Calculated properties

Task: estimate the ωB97M-V/SMD//B3LYP-D4 with no outer waters result for aqueous [Y(C2HO4)(H2O)6]²⁺ (square antiprismatic, singlet, ligand bound by 2 carboxyl O, protonated at carboxyl O; ligand, in any protonation state: oxalate).
Answer: HOMO energy -10.652 eV, LUMO energy (may be a diffuse state) 0.339 eV, continuum solvation energy -974.2 kJ/mol and dipole moment (about the center of mass) 19.97 D

Task: estimate the r2SCAN on HSE06 geometries result for a complex of a Ti substitutional on Al and a Zr substitutional on Al (Ti_Al–Zr_Al) in wurtzite AlN (charge 0, spin 1, about Cs symmetry, nucleus: Al with 4 N at 1.83 to 1.90 Å, 3.23 Å from the atom with the most spin, mean of 2 alike) (remark: the ground state is unsure).
Answer: quadrupole coupling eQVzz/h of ²⁷Al 3.41 MHz and net spin on the atom (in its Voronoi cell) 0.014 electrons

Task: estimate the r2SCAN with semicore states result for a Zn atom (bonded to 4 O at 1.91 to 2.13 Å) in amorphous GaZnO_x (Ga/Zn = 1/1) (sample 6, generated by quenching, no defect introduced) (remark: such values missed their lab check; a learned potential made the glass; the sign means little, as η is near 1).
Answer: quadrupole coupling C_Q of ⁶⁷Zn 28.0 MHz

Q: What does DFT (r2SCAN) give for an O atom (bonded to 3 In and 1 Ga; 3.91 Å from the defect) at an O vacancy with one H 2.7 Å away (charge -1; as H on metal; the missing O was bonded to 1 In, 1 Ga and 1 Zn; the metals nearest to the vacant site are In at 1.3 Å, Ga at 1.6 Å, Zn at 2.7 Å, In at 3.1 Å and Ga at 3.4 Å) in a-InGaZnO4 (cooling rate 270 K/ps) (remark: such values missed their lab check; a learned potential made the glass; metals trap two of the electrons, and in HSE06 such forms are almost never as stable as charge +1)?
A: The quadrupole coupling C_Q of ¹⁷O is -1.49 MHz and the field-gradient asymmetry η is 0.86.

Q: What does TASK on r2SCAN+rVV10 geometries give for a short-circuited metal-insulator-metal stack (metal: Mo(110), insulator: wurtzite Al0.67Sc0.33N(0001)) (8 cation planes thick, ordered alloy with zigzag chains of the rarer cation, bcc Mo strained to fit the film, abrupt single-domain model, with Nb in place of the metal of the electrode's first plane at its top interface, at the top electrode) (remark: the same calculation in r2SCAN+rVV10 missed its lab check; includes any change in the interface's bonding)?
A: The change in the electron barrier on polarization switching (pointing away from the electrode minus toward it) is -0.77 eV.

Task: estimate the hybrid DFT (HSE06) result for a Ta substitutional on Al (Ta_Al) in alpha-Al2O3 (spin magnetic moments of 0 and 1 μB in charge states +2 and +1, respectively) (remark: such values missed their lab check).
Answer: relaxation energy (charge +2, from the geometry of charge +1) 1.22 eV, Huang Rhys factor (charge +2, from the geometry of charge +1) 15, effective phonon energy (charge +2, along the +2/+1 configuration coordinate) 71 meV, relaxation energy (charge +1, from the geometry of charge +2) 1.23 eV, Huang Rhys factor (charge +1, from the geometry of charge +2) 16 and effective phonon energy (charge +1, along the +2/+1 configuration coordinate) 70 meV

Task: estimate the RPBE//r2SCAN+rVV10 result for the ligand transfer F* + SiCl4 → Cl* + SiFCl3, which hands Cl to a top Sc atom (originally bonded to 6 F) on sixfold-coordinated site on ScF3(100) (lateral cell area of 1.62 nm²) (remark: not checked against measurements).
Answer: energy of the most strongly bound state found (relative to the separated reactants) -0.18 eV and reaction energy (from the most strongly bound state found to the separated products) 0.04 eV

Task: estimate the HSE06 + one-dimensional multiphonon theory result for interstitial C in monoclinic ZrO2 (space group P21/c) (net spin 1 μB at charge -1 and 0 μB at charge -2, in a metastable form at charge -1) (remark: one charge is never the lowest (negative U); the host also self-traps holes; from an extrapolated curve; other routes probably dominate; such values missed their lab check badly, and real capture can be far faster).
Answer: direct multiphonon capture cross-section at 300 K (hole capture at charge -2) 8.8e-24 cm², direct multiphonon capture cross-section at 150 K (hole capture at charge -2) 1.5e-24 cm², direct multiphonon capture cross-section at 450 K (hole capture at charge -2) 1.1e-22 cm², direct multiphonon capture coefficient at 300 K (hole capture at charge -2) 5.6e-17 cm³/s and activation energy of the capture cross-section near 300 K (hole capture at charge -2) 0.13 eV

Task: estimate the DFT (r2SCAN) result for an N vacancy with added H and F near the interface of Si3N4 on the polar faces of GaN (1.2 Å from the Ga-face GaN (0001) interface (interface 1) into the amorphous Si3N4) (remark: one site in one model; not checked against measurements).
Answer: passivation reaction energy (negative if exothermic) exchanging atoms with H2 molecules and F2 molecules (Fermi level at mid-gap of GaN) -4.96 eV and passivation reaction energy (negative if exothermic) from HF (Fermi level at mid-gap of GaN) -2.15 eV

Task: estimate the r2SCAN+rVV10//rev-vdW-DF2 result for the reaction cyclo[CH(SiI)CHCHCHCH]* → cyclo[CH(Si)CHCHCHCH]* + I* on Si-terminated ZrSi2(021) (axes c < a < b) (remark: the same calculation in rev-vdW-DF2 missed its lab check).
Answer: activation barrier from the adsorbed reactant 0.36 eV

Q: What does HISS give for Cu on B's site in BN (space group F-43m) (net spin 1 μB at charge -1 and 0 μB at charge -2) (remark: such values missed their lab check)?
A: The relaxation energy (charge -1, from the geometry of charge -2) is 0.47 eV, the Huang Rhys factor (charge -1, from the geometry of charge -2) is 3.7, the effective phonon energy (charge -1, along the -1/-2 configuration coordinate) is 114 meV, the relaxation energy (charge -2, from the geometry of charge -1) is 0.47 eV, the Huang Rhys factor (charge -2, from the geometry of charge -1) is 3.7 and the effective phonon energy (charge -2, along the -1/-2 configuration coordinate) is 115 meV.

Task: estimate the r2SCAN+rVV10 result for the band of the bend of SiH bonded to three Mo (the lower in wavenumber of 2 such; 2 modes per cell) at the reacting site after the step Si2H6 → SiH3* + SiH3* on bare molybdenum (110) substrate (lateral cell size 1.1 nm²) (remark: such values missed their lab check in r2SCAN+rVV10; the product may have lower forms).
Answer: harmonic wavenumber (intensity-weighted mean) 540 cm-1 and harmonic wavenumber with D in place of H 401 cm-1

Task: estimate the binary-encounter-Bethe (BEB) theory on G0W0 levels//ωB97X-D3(BJ) result for gaseous MoF2Cl2 (name: dichlorodifluoromolybdenum) (remark: not checked against measurements).
Answer: total electron-impact ionization cross section at 70 eV 13.2 Å², total electron-impact ionization cross section at 100 eV 13.2 Å², total electron-impact ionization cross section at 200 eV 10.9 Å², total electron-impact ionization cross section at 500 eV 6.67 Å² and total electron-impact ionization cross section at 1000 eV 4.11 Å²

Task: estimate the DFT (r2SCAN) result for substitutional Mn (Mn_Ru) in Ru (space group P63/mmc) (supercell with 96 lattice sites) (remark: the functionals find different magnetic states).
Answer: magnetic moment of Mn 3.21 μB

Task: estimate the DD-PBE0 on r2SCAN geometries result for an extra Ni atom in hydrogenated amorphous silicon carbide (SiC:H) with 42% H (mean over cells' lowest sites) (remark: not checked against measurements; the glass is a bond-switching model).
Answer: transition level above valence band (+2/+1) 0.55 eV, transition level above valence band (+1/0) 0.91 eV and transition level above valence band (0/-1) 2.97 eV

Task: estimate the DFT (r2SCAN) result for an O atom (bonded to 2 In and 1 Ga; to 2 In and 2 Ga without the defect; 3.11 Å from the defect) at interstitial H (charge +1; as a hydroxyl; nearest metals Ga at 2.6 Å, Zn at 2.6 Å, In at 2.7 Å, In at 2.7 Å and In at 2.7 Å) in amorphous In-Ga-Zn oxide (In:Ga:Zn = 2:3:1) (remark: such values missed their lab check; a learned potential made the glass; the structure isn't a minimum in HSE06; includes a lasting rearrangement of the glass).
Answer: quadrupole coupling C_Q of ¹⁷O 5.43 MHz and field-gradient asymmetry η 0.12

Q: What does r2SCAN+rVV10 give for Si at the coincidence interface of Ru(0001) with two sheets of graphene (one solute atom per 0.82 nm², matched at 13:16 surface cells, rotated by 13.9°, graphene strained by -1% and -1%) (remark: the same calculation in r2SCAN missed its lab check; an idealized interface, with no sites tried inside the graphene)?
A: The Rice-Wang change in the work of separation per solute atom (negative if embrittling) (solute on the graphene fracture surface) is 5.84 eV and the change in the work of separation per area (solute on the graphene fracture surface) is 1.14 J/m².

Task: estimate the PBEsol on HSE06 geometries result for a complex of a Si-on-C antisite and O in an interstitial position (Si_C–O_i) in 4H-SiC (space group P63mc) (4H polytype, charge +1, spin 1/2, on the quasi-cubic site of C, about C1 symmetry, nucleus: C with 4 Si at 1.87 to 1.89 Å, 5.91 Å from the atom with the most spin) (remark: this charge is never the stable one).
Answer: isotropic ¹³C hyperfine coupling a 16.9 MHz, axial ¹³C hyperfine coupling b (A∥ = a + 2b) 2.57 MHz and net spin on the atom (in its Voronoi cell) 0.027 electrons

Q: What does HSE06 ΔSCF on r2SCAN geometries give for an O atom (neighbours Ga at 1.78 Å (which has 4 O), Zn at 1.91 Å (4 O), Zn at 1.94 Å (5 O); 3.29 Å from the defect) at an O vacancy holding one H (charge -1; as H on metal; the missing O was bonded to 2 Ga and 1 Zn; nearest metals Zn at 1.8 Å, Ga at 1.9 Å, Ga at 2.1 Å, Zn at 2.7 Å and Ga at 3.4 Å) in amorphous GaZnO_x (Ga/Zn = 1/2) (remark: not checked against measurements; a learned potential made the glass; metals trap two of the electrons, and in HSE06 such forms are almost never as stable as charge +1; without the cell's charged background, about 0.2 eV higher per unit of positive charge)?
A: The core-level O 1s binding-energy shift (relative to its element's mean in the defect-free film) is -0.48 eV.

Q: What does DFT (r2SCAN) give for Ga on N's site in TiTaN2 (space group I41/amd) (an ordered alloy) (remark: not checked against measurements)?
A: The solution energy (against bulk Ga and N2) is 6.80 eV.

Task: estimate the PBEsol on HSE06 geometries result for a complex of an Al substitutional on La and an Y substitutional on La (Al_La–Y_La) in hexagonal La2O3 (charge -1, spin 1/2, about Cs symmetry, nucleus: O with 1 Y at 2.20 Å and 3 La at 2.34 to 2.43 Å, 2.2 Å from the atom with the most spin, mean of 2 alike).
Answer: isotropic ¹⁷O hyperfine coupling a -0.94 MHz, axial ¹⁷O hyperfine coupling b (A∥ = a + 2b) -3.42 MHz, quadrupole coupling eQVzz/h of ¹⁷O 0.65 MHz and net spin on the atom (in its Voronoi cell) 0.062 electrons

Task: estimate the harmonic transition-state theory on optB88-vdW//rev-vdW-DF2 result for the reaction CO* → C* + O* on Si-terminated NbSi2(10-12) precovered with 11.7 O per nm² (simulation cell of 1.53 nm² in the surface plane) (remark: the same calculation in rev-vdW-DF2 missed its lab check on clean surfaces' barriers; the surface itself rearranges; the layer has a lower arrangement that the search missed; may include a further rebuilding of the surface).
Answer: log10 of the backward rate constant in s⁻¹ (300 °C, per site at unit coverages) 1.9

Q: What does DFT (r2SCAN) give for an O atom (bonded to 3 In and 1 Zn; 3.10 Å from the defect) at an O vacancy (charge +2; the missing O was bonded to 2 In and 2 Zn; nearest metals Zn at 2.4 Å, In at 2.5 Å, Zn at 2.7 Å, In at 2.8 Å and Zn at 2.9 Å) in amorphous In-Zn oxide (In:Zn = 1:1) (remark: not checked against measurements; a learned potential made the glass; without the cell's charged background, about 0.2 eV higher per unit of positive charge; with the core hole its sign may differ)?
A: The initial-state O 1s binding-energy shift (relative to its element's mean in the defect-free film) is 0.20 eV and the initial-state O 1s binding-energy shift (relative to the same atom without the defect) is 0.13 eV.

Q: What does DFT (r2SCAN) give for a vacancy of Zr in ZrSiO4 (space group I41/amd) (net spin 2 μB at charge +2 and 1 μB at charge +1) (remark: the spin is unsure; from an extrapolated curve; such values missed their lab check)?
A: The relaxation energy (charge +2, from the geometry of charge +1) is 0.65 eV and the Huang Rhys factor (charge +2, from the geometry of charge +1) is 14.

Q: What does DFT (r2SCAN) give for cobalt interstitial in amorphous GeO2 (q = 0, ensemble mean over amorphous models, lowest-energy site in each) (remark: this method missed its lab check; a learned potential made the glass)?
A: The distance from Co to its nearest atom is 1.85 Å.

Task: estimate the HSE06-D3(BJ) on r2SCAN+rVV10 geometries result for the AbA AbA-stacked bilayer of MoSSe (Se-Mo-S from the bottom) over MoSSe (S-Mo-Se from the bottom) (under -4% biaxial strain, stacking listed bottom to top, anions in uppercase) (remark: not checked against measurements; sensitive to the layer spacing, which this method didn't relax).
Answer: energy relative to AbA BcB stacking 109.88 meV per unit cell

Task: estimate the optB88-vdW on rev-vdW-DF2 geometries result for an ordered monolayer of the amine C6H7N (R-NH2 → RNH2*, R = phenyl) on adsorbate-free Ir(111) surface (grafting density 4.49 molecules/nm², 2 per simulation cell) (remark: not checked against measurements; a thicker slab probably binds a little more strongly; not every molecule is bonded to the surface).
Answer: reaction energy per molecule (from the uncoated surface and the gas, negative if favourable) -1.29 eV

Task: estimate the DFT (r2SCAN) result for an O atom (neighbours Ga at 1.85 Å (which has 4 O), Ga at 1.85 Å (4 O), Ga at 1.92 Å (3 O); 3.68 Å from the defect) at an O vacancy holding one H (charge 0; as H on metal; the missing O was bonded to 3 Ga; nearest metals Ga at 1.8 Å, Ga at 2.3 Å, Ga at 2.8 Å, Ga at 3.1 Å and Ga at 3.6 Å) in Ga2O3 with an amorphous structure (remark: a learned potential made the glass; this form is never the stable one in HSE06).
Answer: net s spin on the atom (in its PAW sphere) 0.018 electrons and net p spin on the atom (in its PAW sphere) 0.049 electrons

Q: What does B3LYP-D4/C-PCM with no outer waters give for Ir(C3H4N2)(OH)(H2O)4²⁺ (aq) (octahedral, singlet, ligand bound by 1 ring N, protonated at ring N; ligand, in any protonation state: imidazole)?
A: The O-H bond length of the most positive H is 0.975 Å, the zero-point energy is 501.3 kJ/mol and the coordination number of Ir is 6.

Q: What does HSE06-D3(BJ)//r2SCAN+rVV10 give for the reaction O-Zr(MeCp)2(OMe)* + H2O → O-Zr(MeCp)2(OH)* + MeOH (co-reactant's ligand exchange; following O-H* + Zr(MeCp)2Me(OMe) → O-Zr(MeCp)2(OMe)* + CH4; the grafted Zr is bonded to one O of the surface) on hydroxylated α-cristobalite SiO2(101) (single silanols, 4.9 OH/nm²) (periodic cell with a 1.63 nm² cross section) (remark: not checked against measurements)?
A: The adsorption energy before reaction (negative if bound) is -0.49 eV, the reaction energy (from the separated reactants to the separated products) is -0.04 eV, the reaction energy (from the separated reactants to the separated products, at the best site found) is -0.08 eV, the reaction energy (from the separated reactants to the adsorbed products, before desorption) is -0.47 eV and the desorption energy of the gaseous product is 0.43 eV.

Task: estimate the DFT (r2SCAN) result for a Sn substitutional on N (Sn_N) in TiN (space group Fm-3m) (element-rich limits at μi = μi(pure element) or where a vacancy formation energy reaches zero, other compounds neglected) (remark: not checked against measurements).
Answer: solution energy (Ti-rich, Sn from bulk Sn) 8.83 eV and solution energy (N-rich, Sn from bulk Sn) 11.04 eV

Task: estimate the hybrid DFT (HSE06) result for tetragonal (P42/nmc) Hf0.5Zr0.5O2 with K on 6.25% of the cation sites and compensating vacancies on 4.69% of the O sites (stress-free, one quasi-random Hf15Zr15K2O61 cell) (remark: not checked against measurements; the tetragonal cell is distorted, and is tetragonal only on average).
Answer: shortest edge of the pseudocubic cell 5.118 Å, middle edge of the pseudocubic cell 5.121 Å and longest edge of the pseudocubic cell 5.164 Å